Calculated properties

rucklidgeite (Bi2PbTe4) (R-3m), neutral hydrogen in an interstitial position, 28-atom supercell, referenced to the pure elements by PET-OMAD-S (machine-learned potential) (remark: doubtful: it includes the strain energy of another functional's geometry) → formation energy 0.67 eV
trigonal Pt4Se5Te3 (P3m1), neutral antisite tellurium on the platinum sublattice (site 1 of 4), 36-atom supercell, referenced to the pure elements by PET-OMat-S (machine-learned potential) (remark: doubtful: it includes the strain energy of another functional's geometry) → formation energy 2.18 eV
monoclinic Sb3ScSe4Te2 (Cm), neutral scandium self-interstitial, 30-atom supercell, referenced to the pure elements by PBE+D3(BJ) → formation energy -0.79 eV
hexagonal molybdenum mononitride (P63/mmc), neutral molybdenum vacancy (site 2 of 2), 32-atom cell, Mo-rich growth conditions by DFT-r2SCAN (remark: doubtful: it includes the strain energy of another functional's geometry) → formation energy -0.31 eV
ScInN2 (P3m1), neutral Sc vacancy (site 2 of 3), 36-atom cell, from the pure elements by DFT (LDA) (remark: doubtful: it includes the strain energy of another functional's geometry) → formation energy 9.40 eV
trigonal Ge2SbScTe5 (P3m1), neutral antisite germanium on the tellurium sublattice (next to 3 Sc), 36-atom supercell, referenced to the pure elements by rev-vdW-DF2 → formation energy 2.89 eV
AsPTe3, neutral phosphorus vacancy in a sheet, 30-atom supercell, referenced to the pure elements by DFT-PBE (remark: doubtful) → formation energy 1.34 eV
triclinic SSb4Se3Te2 (P1), neutral antisite sulfur on the selenium sublattice (site 1 of 3), 30-atom supercell, referenced to the pure elements by r²SCAN+rVV10 (remark: doubtful: it includes the strain energy of another functional's geometry) → formation energy 0.01 eV
monoclinic GeMg2N4Si (Pc), neutral nitrogen vacancy (site 4 of 4), 32-atom supercell, referenced to the pure elements by PBEsol+D3(BJ) (remark: doubtful: it includes the strain energy of another functional's geometry) → formation energy 4.42 eV
orthorhombic MoN2W (Pmm2), neutral antisite molybdenum on the tungsten sublattice, 32-atom supercell, referenced to the pure elements by PET-MAD-S 1.6 (machine-learned potential) → formation energy -0.50 eV
monoclinic NbP2Ta (Cm), neutral tantalum vacancy (site 1 of 2), 24-atom supercell, referenced to the pure elements by PET-OMAD-S (machine-learned potential) → formation energy 3.73 eV
GeSb2Se2Te2, neutral antisite antimony on the germanium sublattice in a sheet, 28-atom supercell, referenced to the pure elements by optB88-vdW (remark: doubtful: it includes the strain energy of another functional's geometry) → formation energy 0.19 eV
orthorhombic Ge4Si3Sn (Amm2), neutral germanium vacancy (next to 4 Si), in-plane strain: -2% biaxial, plane: (001), cell size: 32 atoms, μ_i = μ_i(pure element) by DFT-PBE → formation energy 3.16 eV
rock-salt indium nitride, neutral indium vacancy, 32-atom cell, In-rich growth conditions by DFT-PBEsol → formation energy 3.93 eV
1T-TiSe2 (P-3m1), neutral O interstitial, 27-atom cell, Ti-rich by PBE+D3(BJ) → formation energy -1.05 eV
orthorhombic barium chloride (Pnma), neutral chlorine vacancy (3-fold site), 24-atom cell, Cl-rich growth conditions by DFT-r2SCAN (remark: doubtful: it includes the strain energy of another functional's geometry) → formation energy 4.79 eV